Calculated properties

Calculations on SrNiSn3 in I4mm, No. 107 (cell and coordinates from the r²SCAN meta-GGA) with r2SCAN + SOC yield a ballistic conductance per unit area across the (001) plane of 0.305 ×10¹⁵ S/m², a ballistic conductance per unit area across the (100) plane of 0.369 ×10¹⁵ S/m², a ballistic conductance per unit area across the (110) plane of 0.366 ×10¹⁵ S/m², a ballistic conductance per unit area across the (101) plane of 0.369 ×10¹⁵ S/m² and a ballistic conductance per unit area across the (111) plane of 0.368 ×10¹⁵ S/m².

With HSE06 ΔSCF on r2SCAN+rVV10 geometries, we obtain for an O atom (bonded to C and Si of the surface) of reacted atomic O (turned into CH3O (with CH3 from the slab, on Si)) on CH3-functionalized α-cristobalite SiO2(101) with 4.9 Si–CH3 sites/nm² (coverage 0.61 × 10¹⁴ cm⁻²) (remark: its lab check passed, but had no case like this; other products may be lower) an O 1s core-level binding energy (CLBE, from the surface's pre-adsorption vacuum level, aligned to one measured peak) of 537.26 eV and a ΔBE(O 1s) vs. the substrate peak of 0.51 eV.